Crystal	Space group	System	Theory	Remark	Result
AlN(0001) partially F-terminated (0.75 F per top Al)	-	etch step *AlF2 + *N + HF(g) + H2O(g) → *AlF2-F + *N-H + H2O(g) (HF splitting its H-F bond over AlF2 and N, with H2O as the proton's relay), cell area 1.00 nm²	HSE06-D3(BJ)//r2SCAN+rVV10	one edge is a state of the slab's back; the polar slab has an unscreened field	calculated gap of the thin slab with its surface states (before the step) 3.95 eV; highest occupied level of the slab (before the step, relative to vacuum) -9.03 eV; lowest unoccupied level of the slab (before the step, relative to vacuum) -5.08 eV
amorphous In-Zn oxide (In:Zn = 1:1)	-	O atom (bonded to 4 Zn at 1.90 to 2.36 Å), defect-free, quenched sample 5	HSE06 on r2SCAN geometries	such values missed their lab check; a learned potential made the glass	quadrupole coupling C_Q of ¹⁷O 2.49 MHz
monoclinic HfO2	P21/c	N on O's site next to Nb on Hf's site, charge -1, spin 1/2, on the O site with 4 Hf at a mean 2.20 Å, about C1 symmetry, nucleus: N with 1 Nb at 2.12 Å and 3 Hf at 2.12 to 2.17 Å, part of the defect, 2.12 Å from the atom with the most spin	hybrid DFT (HSE06)	-	principal ¹⁴N hyperfine value (smallest in size) 0.69 MHz; principal ¹⁴N hyperfine value (middle in size) -3.18 MHz; principal ¹⁴N hyperfine value (largest in size) -3.51 MHz; core-polarization part of the isotropic ¹⁴N hyperfine coupling -0.13 MHz
initially bare α-MoO3(010) with 1.5 × 10¹⁴ O atoms/cm² each replaced by 2 Cl	-	1.29 nm² supercell	r2SCAN+rVV10	a rebuilt layer, which a real surface needn't reach; the slab may be too thin	highest occupied level of the slab's upper half (relative to vacuum) -8.04 eV; lowest unoccupied level of the slab's upper half (relative to vacuum) -6.41 eV
B substituting for Si at the Σ9 (221)[1-10] symmetric tilt grain boundary in diamond-cubic Si	-	Si-site substitutional, d = 1.6 Å from the boundary plane, q = 0, 1 solute per 1.33 nm² of boundary area	DFT (r2SCAN)	not checked against measurements; its zero is rough, as the thin grains aren't like the bulk; a carrier is delocalized, so it depends on the cell's size	segregation energy from a substitutional site in bulk Si (negative if bound) -0.16 eV
amorphous InGaZnO4 with no surface termination	-	one impact of a neutral 25 eV Ar atom, projectile launched perpendicular to the surface, aimed to miss oxygen 2.0 Å deep by 0.86 Å and zinc 2.0 Å deep by 1.02 Å, 0 K substrate, depths taken from the highest host atom, negative above it	r2SCAN molecular dynamics	one trajectory, not a mean; a learned potential made the glass	depth of the projectile (at 70.7 fs) 0.43 Å; depth of the projectile (at 88.7 fs) -0.12 Å; depth of the projectile (at 106.7 fs) -0.69 Å; depth of the projectile (at 124.7 fs) -1.26 Å; depth of the projectile (at 142.5 fs) -1.82 Å
initially bare 4H-SiC(11-20), after adsorbing 11.2 Cl per nm²	-	removal of one surface atom as SiCl3(g), 1.07 nm² cell	HSE06//r2SCAN+rVV10	not checked against measurements; a rebuilt layer, which a real surface needn't reach; an upper bound	removal energy (at the easiest site found, with any ligands taken from the surface) 2.10 eV
reaction Ti(CH3CH(CH3)O)2* → Ti(CH3CH(CH2)O)(CH3CH(CH3)O)* + H* on Si/Ti-terminated C54-TiSi2(131) (axes a < b < c)	-	-	rev-vdW-DF2	the barrier may be too low, as DFT didn't follow the whole path	C-H distance in the transition state (breaking bond) 1.63 Å; magnitude of the transition state's imaginary frequency (rigid slab) 1012 cm-1; net Bader charge on the adsorbate in the transition state -0.18 e; zero-point correction to the forward barrier -0.16 eV
wurtzite ZnO	P63mc	Cu on Zn's site next to S on O's site, charge +1, spin 1, about Cs symmetry, nucleus: Zn with 3 O at 1.94 to 1.95 Å and 1 S at 2.29 Å, 3.72 Å from the atom with the most spin, mean of 2 alike	hybrid DFT (HSE06)	-	quadrupole coupling eQVzz/h of ⁶⁷Zn 18.2 MHz; field-gradient asymmetry η 0.32; net spin on the atom (in its Voronoi cell) 0.011 electrons; net s spin on the atom (in its PAW sphere) -0.002 electrons; net d spin on the atom (in its PAW sphere) 0.007 electrons
gaseous ZnCl(OtBu)	-	name: (tert-butoxo)chlorozinc	binary-encounter-Bethe (BEB) theory on G0W0 levels//ωB97X-D3(BJ)	not checked against measurements	total electron-impact ionization cross section at 12 eV 0.340 Å²; total electron-impact ionization cross section at 15 eV 2.14 Å²; total electron-impact ionization cross section at 20 eV 6.23 Å²; total electron-impact ionization cross section at 30 eV 12.3 Å²; total electron-impact ionization cross section at 50 eV 17.5 Å²; total electron-impact ionization cross section at 70 eV 18.9 Å²
indium gallium oxide (amorphous, 1 In per 1 Ga)	-	O atom (of a hydroxyl; neighbours In at 2.11 Å (which has 5 O), In at 2.12 Å (6 O); H at 0.973 Å; 0.97 Å from the defect) at interstitial H (charge +1; as a hydroxyl; nearest metals In at 2.7 Å, In at 2.7 Å, In at 2.8 Å, Ga at 3.0 Å and Ga at 3.4 Å)	r2SCAN with a full core hole	such values missed their lab check; a learned potential made the glass	shift of the onset of the O K-edge absorption (relative to the same atom without the defect) 2.34 eV; shift of the centroid of the O K-edge absorption (relative to the same atom without the defect) 0.95 eV
gaseous IrH(CH3O)Cp	-	-	ωB97X-D3(BJ)	-	dipole moment 4.29 D